crystal	space group	system	functional	remark	result	lab value
Sc2AsSe	P6_3/mmc	-	r²SCAN+rVV10	-	volume 20.5 Å³ per atom	-
Na2AuBi	Cmcm	-	r²SCAN	-	net magnetic moment 0.00 μB per atom	-
AgAlSnTe4	I-4	-	HSE	-	calculated least direct gap 1.61 eV; calculated band gap with spin-orbit coupling 0.93 eV	-
ZnAl2Se2S2	Imma	-	AFQMC on the volume (with the RPA's size correction)	-	volume by AFQMC 19.36 Å³ per atom; correction by AFQMC to the volume -0.8 %; bulk modulus by AFQMC 87 GPa	-
rhombohedral barium titanate	-	-	HSE	-	calculated band gap 3.96 eV	BaTiO3 (P4mm): band gap = 3.05 eV (ceramic, 298 K)
Sc4Ag2O	I4/mmm	-	r²SCAN	the magnetic order is undecided	net magnetic moment 0.22 μB per atom	-
Zr3Mn2Ga6	Pmmn	-	r²SCAN	-	largest atomic moment 3.49 μB; magnetisation 0.00 T; size of the spin polarisation at Fermi level 0.00 %; lead of parallel spins over the best other order -28 meV per magnetic atom	-
WRu2Zn	Fm-3m	(331) surface plane	r²SCAN	-	work function 4.59 eV	-